Simulation summary

crystal; case; functional; remark; result
MoO₂Cl₂* → MoOCl₂* + O* on the Mo/Si-terminated (110) surface of tetragonal MoSi₂; -; rev-vdW-DF2; "this method missed its lab check; it probably has a faster way to split"; "barrier height from the adsorbed reactant to the transition state 0.36 eV; apparent activation energy relative to the gas-phase reactant -3.35 eV"
reaction AlH(Cp)* → AlH* + (Cp)* on Al/Co-terminated CoAl(110); -; RPBE//rev-vdW-DF2; -; barrier height from the adsorbed reactant to the transition state 0.63 eV
BHCl* → BH* + Cl* on Cu(111); -; optB88-vdW//rev-vdW-DF2; the same calculation in rev-vdW-DF2 missed its lab check; barrier height from the adsorbed reactant to the transition state 0.46 eV
Nb(CH₃NCH₂)* → Nb* + CH₃NCH₂* on the Si-terminated (10-12) surface of NbSi₂; -; RPBE//rev-vdW-DF2; the surface itself rearranges; barrier height from the adsorbed reactant to the transition state 1.71 eV
MoOI₂* → MoOI* + I* on Mo(321); -; optB88-vdW//rev-vdW-DF2; "the same calculation in rev-vdW-DF2 missed its lab check; a bond is so stretched that an adsorbate may be little more than its pieces"; barrier height from the adsorbed reactant to the transition state 0.04 eV
Al(N(CH₃)₂)Br* → Al(N(CH₃)₂)* + Br* on Al-terminated Al₃Ti(110); -; rev-vdW-DF2; "this method missed its lab check; the top lies below the separated reactants or products"; barrier height from the adsorbed reactant to the transition state 0.75 eV
elementary step P(CH₃)₂* → PCH₃* + CH₃* on θ-CuAl₂(001) with Al termination; -; optB88-vdW//rev-vdW-DF2; the same calculation in rev-vdW-DF2 missed its lab check; barrier height from the adsorbed reactant to the transition state 1.38 eV
reaction star-C4* → CCC* + C* on Si-terminated MnP-type RhSi(011) (axes b < a < c); star-C4: three bare carbon atoms around a fourth; RPBE//rev-vdW-DF2; -; barrier height from the adsorbed reactant to the transition state 0.94 eV